DFT (r2SCAN) gives an O atom (bonded to 1 In, 1 Ga and 1 Zn; 3.85 Å from the defect) at interstitial H (charge +1; as a hydroxyl; nearest metals Ga at 2.5 Å, Zn at 2.7 Å, In at 2.9 Å, Ga at 3.0 Å and In at 3.0 Å) in low-density a-InGaZnO$_4$ (ρ = 5.24 g/cm³) (remark: not checked against measurements; a learned potential made the glass; without the cell's charged background, about 0.2 eV higher per unit of positive charge; with the core hole its sign may differ) an initial-state O 1s binding-energy shift (relative to its element's mean in the defect-free film) of 0.01 eV and an initial-state O 1s binding-energy shift (relative to the same atom without the defect) of 0.10 eV. DFT (r2SCAN) predicts that an O atom (bonded to 1 In, 2 Ga and 1 Zn; 2.86 Å from the defect) at an O vacancy (charge 0; the missing O was bonded to 2 Ga and 1 Zn; nearest metals Ga at 1.4 Å, Ga at 1.7 Å, Zn at 2.0 Å, Zn at 3.0 Å and In at 3.2 Å) in amorphous oxide with a metal composition of In:Ga:Zn = 2:1:2 (remark: not checked against measurements; a learned potential made the glass; with the core hole its sign may differ) has an initial-state O 1s binding-energy shift (relative to its element's mean in the defect-free film) of 0.71 eV and an initial-state O 1s binding-energy shift (relative to the same atom without the defect) of -0.19 eV. DFT (r2SCAN) predicts that an O atom (bonded to 1 In, 1 Ga and 2 Zn; 3.80 Å from the defect) at an O vacancy holding one H (charge +1; as H on metal; the missing O was bonded to 2 In, 1 Ga and 1 Zn; nearest metals In at 2.1 Å, Ga at 2.1 Å, In at 2.2 Å, Zn at 2.4 Å and Zn at 3.4 Å) in amorphous oxide with a metal composition of In:Ga:Zn = 4:1:1 (remark: not checked against measurements; a learned potential made the glass; without the cell's charged background, about 0.2 eV higher per unit of positive charge; with the core hole its sign may differ) has an initial-state O 1s binding-energy shift (relative to its element's mean in the defect-free film) of -0.05 eV and an initial-state O 1s binding-energy shift (relative to the same atom without the defect) of 0.07 eV. DFT (r2SCAN) gives an O atom (bonded to 2 Ga; 1.45 Å from the defect) at interstitial H (charge +1; as a hydroxyl; nearest metals Ga at 2.2 Å, Ga at 2.3 Å, Ga at 2.6 Å, Ga at 2.8 Å and Ga at 3.4 Å) in a-GaZnO (Ga:Zn = 2:1) (remark: not checked against measurements; a learned potential made the glass; without the cell's charged background, about 0.2 eV higher per unit of positive charge; with the core hole its sign may differ) an initial-state O 1s binding-energy shift (relative to its element's mean in the defect-free film) of -0.22 eV and an initial-state O 1s binding-energy shift (relative to the same atom without the defect) of 0.04 eV. DFT (r2SCAN) gives an O atom (bonded to 2 Ga and 1 Zn; to 1 In, 2 Ga and 1 Zn without the defect; 2.89 Å from the defect) at interstitial H (charge +1; as a hydroxyl; nearest metals Zn at 2.3 Å, In at 2.4 Å, Ga at 2.5 Å, Zn at 2.7 Å and In at 3.0 Å) in amorphous oxide with a metal composition of In:Ga:Zn = 4:2:3 (remark: not checked against measurements; a learned potential made the glass; includes a lasting rearrangement of the glass; without the cell's charged background, about 0.2 eV higher per unit of positive charge; with the core hole its sign may differ) an initial-state O 1s binding-energy shift (relative to its element's mean in the defect-free film) of 0.01 eV and an initial-state O 1s binding-energy shift (relative to the same atom without the defect) of -0.02 eV. DFT (r2SCAN) gives an O atom (bonded to 1 In, 1 Ga and 1 Zn; 2.61 Å from the defect) at an O vacancy holding two H (charge 0; as two H on metals; the missing O was bonded to 2 Ga and 1 Zn; nearest metals Ga at 1.9 Å, Zn at 1.9 Å, Ga at 2.2 Å, Ga at 2.8 Å and In at 3.6 Å) in amorphous oxide with a metal composition of In:Ga:Zn = 2:1:1 (remark: not checked against measurements; a learned potential made the glass; includes a lasting rearrangement of the glass; with the core hole its sign may differ) an initial-state O 1s binding-energy shift (relative to its element's mean in the defect-free film) of 0.15 eV and an initial-state O 1s binding-energy shift (relative to the same atom without the defect) of -0.24 eV. DFT (r2SCAN) predicts that an O atom (bonded to 2 In and 2 Zn; to 1 In and 2 Zn without the defect; 2.97 Å from the defect) at an O vacancy holding two H (charge +2; as one H on metal and a hydroxyl; the missing O was bonded to 2 In and 1 Ga; nearest metals Ga at 1.7 Å, In at 2.1 Å, Zn at 3.2 Å, In at 3.3 Å and Zn at 3.4 Å) in amorphous In-Ga-Zn oxide (In:Ga:Zn = 5:1:6) (remark: not checked against measurements; a learned potential made the glass; without the cell's charged background, about 0.2 eV higher per unit of positive charge; with the core hole its sign may differ) has an initial-state O 1s binding-energy shift (relative to its element's mean in the defect-free film) of 0.48 eV and an initial-state O 1s binding-energy shift (relative to the same atom without the defect) of 0.20 eV. DFT (r2SCAN) predicts that an O atom (bonded to 2 In and 2 Zn; 3.85 Å from the defect) at an O vacancy (charge +2; the missing O was bonded to 3 In; nearest metals In at 2.1 Å, In at 2.2 Å, In at 2.6 Å, In at 2.7 Å and Zn at 3.6 Å) in amorphous In-Ga-Zn oxide (In:Ga:Zn = 3:1:2) (remark: not checked against measurements; a learned potential made the glass; without the cell's charged background, about 0.2 eV higher per unit of positive charge; with the core hole its sign may differ) has an initial-state O 1s binding-energy shift (relative to its element's mean in the defect-free film) of 0.41 eV and an initial-state O 1s binding-energy shift (relative to the same atom without the defect) of 0.39 eV.